Within rev-vdW-DF2, Pt(CH2CHCH2)2 adsorbed on Si-terminated PtSi(011) (axes b < a < c) precovered with 17.7 Pt per nm² (1.58 nm² cell) (remark: the surface itself rearranges) is found to have a shortest bond between an Pt atom of the adsorbate and an Pt atom of the surface of 2.65 Å, a shortest C–Pt bond length between adsorbate and surface of 2.06 Å, a longest C-C bond length in the adsorbate of 1.47 Å and a longest Pt-C bond length in the adsorbate of 2.15 Å.